Computed values

At the r²SCAN level, Nb₈Sr₁₆PO₂₄N₇ (P2/m) shows a net magnetic moment μ of 0.00 μB/atom.

At the r²SCAN level, the La-Mg-Sn compound LaMg₆Sn₂ (P3̄m1) shows a theoretical density of 3.93 g/cm3, an E_hull (compound itself excluded from the hull) of 69 meV per atom, an E_coh per atom of 2.57 eV per atom and a DOS at the Fermi level of 0.43 per eV per atom.

According to r²SCAN, the Ti-Pt compound TiPt₈ (I4/mmm) has an incompressibility of 266 GPa.

At the r²SCAN level, the (130) face of hafnium indium nitride (Hf₃InN) (Cmcm) shows an E_vac − E_F of 3.93 eV.

According to the study of a defect (r2SCAN, against HSE06's band edges, with one trapped carrier's self-interaction removed), interstitial F in Sc3RhO6 (R-3) has a defect formation energy E_f (E_F at midgap, most favorable chemical potentials) of 1.14 eV, an interstitial formation energy at mid-gap (elemental reference) of -2.08 eV and a defect formation energy at mid-gap on the lowest-energy site under the most favorable growth conditions of 1.14 eV.

According to HSE, NaInGe2O6 (C2/c) has a calculated min. direct gap of 4.60 eV, a calculated E_gap with SO coupling of 4.40 eV, a theoretical density of 4.95 g/cm3 and an E_hull (compound itself excluded from the hull) of -16 meV per atom.

At the r²SCAN level, nickel silicide (Ni₅Si₃) (P6₃/mcm) shows an incompressibility of 188 GPa.

According to HSE, strontium gold oxide (Sr₅Au₂O₈) (I4/mmm) has a calculated band gap of 2.99 eV.

At the r²SCAN level, the (103) surface of Hf2Al (I4/mcm) shows a surface formation energy of 2.14 J/m².

At the r²SCAN level, a dilute Zr dopant in alpha-tungsten monoboride shows an E_sol(Zr) of -1.36 eV, an enthalpy of dissolution per Zr atom at saturation of 0.76 eV and a volume change per Zr solute atom of 4.4 Å³.

At the r²SCAN level, ordered Hf₀.₅Zr₀.₅O₂ (P2₁) shows a net magnetic moment μ of 0.00 μB/atom.

At the r²SCAN level, IrSc₃₅Sb₁₈P₁₈ (P3m1) shows a formation energy of -1.34 eV per atom.

According to r²SCAN, potassium cadmium arsenide (K₄CdAs₂) (R3̄m) has a formation energy of the most stable exchange antisite pair of 1.33 eV.

At the r²SCAN level, gallium aluminum telluride (Ga₂AlTe₃) (C2/m) shows a theoretical density of 4.66 g/cm3, an E_hull (compound itself excluded from the hull) of -1 meV per atom and an E_coh per atom of 3.14 eV per atom.

At the RPA, on RPBE's structures level, the (101̄1) face of Zr-Ni-Al compound ZrNiAl (P6̄2m) shows an adsorption energy of CO in the random phase approximation of -2.65 eV.

According to r2SCAN+rVV10, zinc aluminum sulfide (ZnAl₄S₇) (Pmn2₁) has an elastic shear modulus of 19 GPa and an E of 47 GPa.

According to r2SCAN+rVV10, AgPbBiTe3 (Imm2) has a formation energy of -0.25 eV per atom.

According to r2SCANh, indium gallium aluminum nitride (InGa₂₄Al₇N₃₂) (P1) has a cell volume per atom of 11.2 Å³ per atom.

At the r2SCAN+rVV10 level, As₂Te₂S (R3̄m) shows a formation energy of -0.04 eV per atom.

According to HSE, KAs4O6(N3) (P6/mmm) has a formation energy of -0.90 eV per atom.

At the r²SCAN level, strontium copper selenide (SrCu₂Se₂) (Pnma) shows a formation energy of -1.01 eV per atom.

According to r²SCAN, the (001) face of Sc₃PN (Pnma) has a surface formation energy of 1.52 J/m².

According to GGA-PBEsol, the Sc-Mg-Al compound Sc₃Mg₄Al (P4mm) has an elastic shear modulus of 34 GPa and an E of 84 GPa.

At the r²SCAN level, the (0001) face of zirconium titanium nitride (Zr₂TiN) (R3̄m) (slab: large) shows a r2SCAN E_ad(OH) of -3.03 eV.